DFT results

According to r2SCAN meta-GGA, PdBi (No. 194) has an averaged Pd self-IFC of 80 N/m and an averaged Bi self-IFC of 90 N/m.
According to r2SCAN meta-GGA, Tm2Ni2Al (No. 71) has an averaged Tm self-IFC of 98 N/m, an averaged Ni self-IFC of 79 N/m and an averaged Al self-IFC of 117 N/m.
According to r2SCAN meta-GGA, Ga3AlP4 (I-42m) has an averaged Ga self-IFC of 170 N/m, an averaged Al self-IFC of 186 N/m and an averaged P self-IFC of 204 N/m.
According to r²SCAN+rVV10, TlAgI2 (No. 140) has an averaged Tl self-IFC of 19 N/m, an averaged Ag self-IFC of 34 N/m and an averaged I self-IFC of 47 N/m.
At the r2SCAN meta-GGA level, Nd4MnOSe6 (No. 186) shows an averaged Nd self-IFC of 121 N/m, an averaged Mn self-IFC of 57 N/m, an averaged O self-IFC of 135 N/m and an averaged Se self-IFC of 90 N/m.
According to r2SCAN meta-GGA, CaNbF6 (No. 2) has an averaged Ca self-IFC of 148 N/m, an averaged Nb self-IFC of 549 N/m and an averaged F self-IFC of 99 N/m.
At the r²SCAN+U level, Sr2FePdO6 (No. 148) shows an averaged Sr self-IFC of 94 N/m, an averaged Fe self-IFC of 181 N/m, an averaged Pd self-IFC of 487 N/m and an averaged O self-IFC of 141 N/m.
At the r2SCAN meta-GGA level, Cs2AgF4 (No. 64) shows an averaged Cs self-IFC of 35 N/m, an averaged Ag self-IFC of 222 N/m and an averaged F self-IFC of 60 N/m.
At the r²SCAN+rVV10 level, MgZnSe2 (No. 156) shows an averaged Mg self-IFC of 110 N/m, an averaged Zn self-IFC of 90 N/m and an averaged Se self-IFC of 126 N/m.
According to r²SCAN+U, ScGaCr2O6 (No. 146) has an averaged Sc self-IFC of 269 N/m, an averaged Ga self-IFC of 253 N/m, an averaged Cr self-IFC of 361 N/m and an averaged O self-IFC of 229 N/m.
According to r²SCAN+U, MnZr4(PO4)6 (No. 148) has an averaged Mn self-IFC of 84 N/m, an averaged Zr self-IFC of 410 N/m, an averaged P self-IFC of 1015 N/m and an averaged O self-IFC of 351 N/m.
According to r²SCAN+rVV10, Cd2Ge2As3P (No. 5) has an averaged Cd self-IFC of 95 N/m, an averaged Ge self-IFC of 187 N/m, an averaged As self-IFC of 162 N/m and an averaged P self-IFC of 170 N/m.
At the r²SCAN+rVV10 level, Ba2SiS4 (barium thiosilicate) (No. 62) shows an averaged Ba self-IFC of 60 N/m, an averaged Si self-IFC of 325 N/m and an averaged S self-IFC of 129 N/m.
According to r2SCAN meta-GGA, Zn2GeSiP4 (No. 82) has an averaged Zn self-IFC of 119 N/m, an averaged Ge self-IFC of 219 N/m, an averaged Si self-IFC of 244 N/m and an averaged P self-IFC of 204 N/m.
According to r2SCAN meta-GGA, CaCuO2 (No. 63) has an averaged Ca self-IFC of 123 N/m, an averaged Cu self-IFC of 268 N/m and an averaged O self-IFC of 164 N/m.
At the r2SCAN meta-GGA level, NaCd2Zn2P3 (R-3m) shows an averaged Na self-IFC of 29 N/m, an averaged Cd self-IFC of 74 N/m, an averaged Zn self-IFC of 100 N/m and an averaged P self-IFC of 127 N/m.
According to r2SCAN meta-GGA, Ba2CuWO6 (No. 139) has an averaged Ba self-IFC of 107 N/m, an averaged Cu self-IFC of 163 N/m, an averaged W self-IFC of 585 N/m and an averaged O self-IFC of 187 N/m.
At the r²SCAN+rVV10 level, SrInAs (No. 62) shows an averaged Sr self-IFC of 55 N/m, an averaged In self-IFC of 106 N/m and an averaged As self-IFC of 88 N/m.
According to r²SCAN+U, HfVO4 (No. 13) has an averaged Hf self-IFC of 313 N/m, an averaged V self-IFC of 400 N/m and an averaged O self-IFC of 239 N/m.
At the r²SCAN+rVV10 level, BaSnS2 (No. 14) shows an averaged Ba self-IFC of 70 N/m, an averaged Sn self-IFC of 112 N/m and an averaged S self-IFC of 86 N/m.
According to r2SCAN meta-GGA, LiDyS2 (No. 166) has an averaged Li self-IFC of 16 N/m, an averaged Dy self-IFC of 150 N/m and an averaged S self-IFC of 104 N/m.
According to r2SCAN meta-GGA, Sc3ZrO6 (No. 11) has an averaged Sc self-IFC of 248 N/m, an averaged Zr self-IFC of 240 N/m and an averaged O self-IFC of 188 N/m.
At the r²SCAN+U level, BaV6O11 (No. 63) shows an averaged Ba self-IFC of 115 N/m, an averaged V self-IFC of 296 N/m and an averaged O self-IFC of 190 N/m.
According to r²SCAN+rVV10, Ba3As2O (No. 55) has an averaged Ba self-IFC of 75 N/m, an averaged As self-IFC of 81 N/m and an averaged O self-IFC of 72 N/m.
According to r²SCAN+rVV10, MgHgSe2 (No. 31) has an averaged Mg self-IFC of 97 N/m, an averaged Hg self-IFC of 69 N/m and an averaged Se self-IFC of 112 N/m.
According to r²SCAN+U, ZnNi2O4 (I41/a) has an averaged Zn self-IFC of 165 N/m, an averaged Ni self-IFC of 401 N/m and an averaged O self-IFC of 225 N/m.
According to r²SCAN+U, AgZnCrF6 (No. 163) has an averaged Ag self-IFC of 53 N/m, an averaged Zn self-IFC of 175 N/m, an averaged Cr self-IFC of 455 N/m and an averaged F self-IFC of 124 N/m.
According to r2SCAN meta-GGA, pyrite-type CdS2 (Pa-3) has an averaged Cd self-IFC of 68 N/m and an averaged S self-IFC of 141 N/m.
At the r2SCAN meta-GGA level, Bi2Ta3S6 (No. 193) shows an averaged Bi self-IFC of 57 N/m, an averaged Ta self-IFC of 300 N/m and an averaged S self-IFC of 192 N/m.
At the r2SCAN meta-GGA level, In2IrO6 (No. 136) shows an averaged In self-IFC of 234 N/m, an averaged Ir self-IFC of 746 N/m and an averaged O self-IFC of 218 N/m.
At the r²SCAN+U+rVV10 level, Na2MoBr6 (No. 148) shows an averaged Na self-IFC of 32 N/m, an averaged Mo self-IFC of 217 N/m and an averaged Br self-IFC of 67 N/m.
At the r2SCAN meta-GGA level, Mg2CrN3 (No. 36) shows an averaged Mg self-IFC of 155 N/m, an averaged Cr self-IFC of 541 N/m and an averaged N self-IFC of 259 N/m.